Formula  Space group  Functional  Bulk modulus B0 [GPa]
monoclinic ordered EuS0.25Te0.75  C2/m, no. 12  MACE-MPA-0 (machine-learned potential)  41
monoclinic AsP5  Cm, no. 8  MACE-MPA-0+D3(BJ) (machine-learned potential)  33